Simulation summary

* monoclinic TiTl2CsBr6 (space group C2/m, No. 12): HSE06 max. abs. magnetic moment per Ti atom (within atomic spheres) 0.86 Bohr magnetons
* rhombohedral ULi7O6 (space group R3, No. 146): HSE06 max. abs. magnetic moment per U atom (within atomic spheres) 0.88 Bohr magnetons
* MnF2 (space group Pa-3): HSE06 max. abs. magnetic moment per Mn atom (within atomic spheres) 4.31 Bohr magnetons; vs lab value: MnF2 (rutile, P42/mnm): ordered moment = 5 μB (for Mn)
* V(C4O4)(OH)·3H2O (space group P-1): HSE06 max. abs. magnetic moment per V atom (within atomic spheres) 1.55 Bohr magnetons